Computed values

ZnTi3C2 MAX phase
functional: PBEsol
formation energy: -0.72 eV/atom

RuAlO3 in P-1, No. 2, NSP calculation
functional: r2SCAN
formation energy: -2.03 eV/atom